Task: estimate the r2SCAN+rVV10 result for the reaction Si-O + HBr → Si-Br + H-O of one molecule with one Si-O bond in a-La2Si2O7 (at one 1.66 Å bond picked as typical, with the attacked Si bonded to 4 O, and the leaving O to 2 Si at an angle of 118° to the bond) (remark: this method missed its lab check on reaction energies; a learned potential made the glass; other bonds change too; the search is unsure in glasses with a metal).
Answer: reaction free energy (25 °C, 1 bar of each gas) 1.56 eV, reaction free energy (400 °C, 1 bar of each gas) 2.17 eV and reaction free energy (900 °C, 1 bar of each gas) 2.96 eV

Task: estimate the r2SCAN+rVV10 result for the band of the S-H stretch of weakly hydrogen-bonded SH bonded to Mo (one mode per cell) at the reacting site after the step O-MoOCl3* + H2S → O-MoOCl2(SH)* + HCl (earlier: MoOCl4 binds at O-H and loses Cl as HCl) on α-cristobalite SiO2(101) with 4.9 single silanols per nm² (1.6 nm² cell) (remark: not checked against measurements; the product may have lower forms).
Answer: IR intensity per cell from the dynamic dipole normal to the surface 7.5 km/mol

Task: estimate the DFT-PBEsol result for the (C_i + Vac_Zr) complex in ZrAl (Cmcm) (remark: not checked against measurements; only metastable, as the same atoms are lower as a pair).
Answer: relative formation energy of C (most stable site = 0) under extreme Zr-rich conditions, at which a native defect forms at no energy cost 4.03 eV, relative formation energy of C (most stable site = 0) under extreme Al-rich conditions, at which a native defect forms at no energy cost 2.89 eV and ΔEf relative to the most stable C site (midpoint chemical potentials) 3.46 eV

Q: What does harmonic transition-state theory on optB88-vdW//rev-vdW-DF2 give for C2H2* → CHC* + H* on Ru/Si-terminated RuSi(110) (CsCl-type) with 14.4 Si per nm² already adsorbed (0.97 nm² cell) (remark: the same calculation in rev-vdW-DF2 missed its lab check on clean surfaces' barriers; the barrier may be too high, as the path starts above the reactants' lowest state; the surface itself rearranges; the barrier may be too low, as DFT didn't follow the whole path)?
A: The log10 of the reactive uptake coefficient per gas-surface collision at T = 300 °C is -0.1.

Q: What does ωB97M-V//r2SCAN+rVV10 give for the ligand transfer F* + CH3OH → OCH3* + HF, which hands OCH3 to a top Ga atom (originally bonded to 3 F and 2 O) on surface-fluorinated β-Ga2O3(010), 11.6 F nm⁻² (1.37 nm² cell) (remark: not checked against measurements; the surface is metastable, as it has a lower form)?
A: The adsorption energy of the reactant in the initial state, negative when bound is -1.76 eV, the overall reaction energy, separated reactants to separated products is -0.21 eV, the energy change from the separated reactants to the products as adsorbed, desorption not included is -1.35 eV and the desorption energy (E_des) of the gas-phase product is 1.14 eV.

Q: What does DFT (r2SCAN) give for a Zn atom (bonded to 4 O; to 5 O without the defect; 2.17 Å from the defect) at an O vacancy with one H 3.7 Å away (charge +1; as H on metal; the missing O was bonded to 3 In and 2 Zn; the metals nearest to the vacant site are Zn at 2.2 Å, In at 2.2 Å, In at 2.3 Å, In at 2.5 Å and Zn at 2.5 Å) in amorphous mixed oxide of indium, gallium and zinc in the atomic proportions 2:1:3 (remark: such values missed their lab check; a learned potential made the glass)?
A: The ⁶⁷Zn quadrupole coupling constant (C_Q) is 38.4 MHz and the quadrupolar asymmetry is 0.34.

Task: estimate the r2SCAN molecular dynamics result for one impact of a neutral 25 eV O atom on bare Cu(111) (incident along the normal, on a line that passes 0.71 Å from Cu at the top and 1.90 Å from Cu at the top, slab at 0 K) (remark: the total energy wasn't well conserved; one trajectory, not a mean).
Answer: kinetic energy of the retained atoms at the end of the 526 fs run 3.29 eV, change in potential energy ΔU at the end of the trajectory, t = 526 fs 3.49 eV and cumulative energy removed by heat-bath damping at the end of the run (t = 526 fs) 8.04 eV

Task: estimate the HSE06 on r2SCAN+rVV10 geometries result for wurtzite Al0.67Sc0.33N with Zn on 8.33% of the cation sites and O on 8.33% of the anion sites (stress-free, one quasi-random Al28Sc16Zn4N44O4 cell) (remark: this method missed its lab check).
Answer: calculated Eg (counting any defect levels) 4.15 eV

Q: What does rev-vdW-DF2 give for the band of the Hf-N stretch of N bonded to two C and Hf (3 modes per cell) at the reacting site after the step O-H* + Hf(NEtMe)4 → O-Hf(NEtMe)3* + HNEtMe on Si(100)-2×1 saturated with one OH and one H per dimer (OH groups aligned on one side of the row) (1.2 nm² cell) (remark: the product may have lower forms)?
A: The average interatomic distance in the bonds that stretch is 2.045 Å.

Task: estimate the PBEsol on r2SCAN+rVV10 geometries result for a slab model of the orthorhombic Pca21 HfO2 (100) surface (free-standing, 6 cation layers) (polar axis c, with 1 × (O replaced by NH) on each face per 25 Å² cell) (remark: not checked against measurements; the bare film is only metastable).
Answer: formation energy per NH replacing one O of the pristine slab, using NH3 and producing H2O (negative if favorable) 0.961 eV

Q: What does LAK on r2SCAN geometries give for a Zn atom (neighbours O at 1.94, 1.95 and 2.15 Å; H at 1.62 Å; nearest metal Zn at 2.78 Å; 1.62 Å from the defect) at an O vacancy with one H 2.2 Å away (charge -1; as H on metal; the missing O was bonded to 2 Ga and 2 Zn; the metals nearest to the vacant site are Ga at 1.4 Å, Ga at 1.6 Å, Zn at 2.1 Å, Zn at 2.6 Å and Zn at 2.7 Å) in a-Ga-Zn-O (cation ratio Ga:Zn = 1:1) (remark: such values missed their lab check; a learned potential made the glass; metals trap two of the electrons)?
A: The ⁶⁷Zn quadrupole coupling constant (C_Q) is 29.1 MHz and the quadrupolar asymmetry is 0.21.

Task: estimate the r2SCAN+rVV10 result for a wurtzite Al0.67Sc0.33N(0001) thin-film capacitor with its top and bottom Ir(111) electrodes shorted together (8 cation planes thick, ordered alloy with zigzag chains of the rarer cation, fcc Ir strained to fit the film, abrupt single-domain model, polarized from bottom to top, with one N vacancy in the outermost layer at the top interface, one per 55 Å², neutral cell, planes counted from the interface that the polarization points away from) (remark: not checked against measurements).
Answer: DOS at the Fermi level in cation layer 7 0.0098 per eV per cation and DOS at the Fermi level in cation layer 8 0.041 per eV per cation